| crystal | space group | case | theory | principal ¹⁴N hyperfine value (smallest in size) [MHz] | principal ¹⁴N hyperfine value (middle in size) [MHz] | principal ¹⁴N hyperfine value (largest in size) [MHz] | core-polarization part of the isotropic ¹⁴N hyperfine coupling [MHz] |
|---|---|---|---|---|---|---|---|
| wurtzite aluminum nitride | P63mc | zinc-magnesium pair (Zn_Al–Mg_Al), charge -1, spin 1/2, about Cs symmetry, nucleus: N with 3 Al at 1.85 to 1.88 Å and 1 Zn at 1.99 Å, 3.2 Å from the atom with the most spin, mean of 2 alike | DFT-HSE06 | 0.41 | 0.47 | 11.2 | -3.46 |